Simulation summary

r2SCAN run on monoclinic NaAg₅F₆ (space group C2/m, #12) (remark: has imaginary modes) finished: largest imaginary phonon frequency = -40 cm-1, highest lattice vibrational frequency = 349 cm-1, highest Γ-point LO phonon wavenumber = 349 cm-1
r2SCAN run on Ag2MnAsS4 (space group I-4) (remark: has imaginary modes) finished: largest imaginary phonon frequency = -28 cm-1
r2SCAN run on trigonal AgBiCr₂O₈ (space group P3̄m1, #164) (remark: has imaginary modes) finished: largest imaginary phonon frequency = -56 cm-1, highest lattice vibrational frequency = 1049 cm-1, highest Γ-point LO phonon wavenumber = 1048 cm-1
r²SCAN+U run on monoclinic NiSeO₂ (space group Pm, #6) (remark: has imaginary modes) finished: largest imaginary phonon frequency = -94 cm-1